DFT results

Crystal & Symmetry & Case & Functional & Result \\
\hline
Rb2Sb2Te5 & P-1 & - & r2SCAN+rVV10 & ρ_calc 4.87 g/cm³; decomposition energy (negative if stable) 71 meV/atom; crystal binding energy relative to isolated atoms 2.67 eV atom⁻¹ \\
Ag2GaBS4 & I-4 & (110) slab & r2SCAN meta-GGA & surface formation energy 0.70 J/m² \\
Ca3Mn3N5 & P-1 & - & r2SCAN meta-GGA & ρ_calc 4.01 g/cm³; decomposition energy (negative if stable) 47 meV/atom; crystal binding energy relative to isolated atoms 4.49 eV atom⁻¹ \\
Sr4IrO6 & R-3c & - & r2SCAN, for its lowest face & specific surface energy 0.90 J/m²; surface ionization energy 2.41 eV \\